First-principles data

Compound, Space group, System, Theory, Result
V4Ag2SrO12, No. 125, at 300 K, DFT (r2SCAN), lattice thermal conductivity within one 100 nm grain (a) 1.3 W/(m K); lattice thermal conductivity within one 100 nm grain (b) 1.3 W/(m K); lattice thermal conductivity within one 100 nm grain (c) 1.3 W/(m K)
PuNiSrO6, No. 15, at 300 K, r2SCAN+U, median free path (heat carriers) 26 nm; median speed (heat carriers) 2.4 km/s; median lifetime (heat carriers) 11 ps